Simulation summary

Ca3Ir2Ge4 (C2/m), Co_Ir, 1-in-8 replacement by GGA-PBEsol → DOS near EF (about ±0.4 eV) 0.438 states/eV per atom
kagome metal potassium vanadium antimonide by r²SCAN → DOS near EF (about ±0.4 eV) 0.566 states/eV per atom
C11b Cr2Al (I4/mmm), Rh substituting for Cr, 1 in 18 by GGA-PBEsol → DOS near EF (about ±0.4 eV) 0.720 states/eV per atom
V2TaMoS8 (Pmm2), I_S (site 4 of 4), 1-in-16 replacement by r2SCAN+rVV10 → DOS near EF (about ±0.4 eV) 0.349 states/eV per atom, degree of spin polarisation around EF -13.73 %, M_tot per cell 3.076 Bohr magnetons, max. atomic spin moment ms 1.023 Bohr magnetons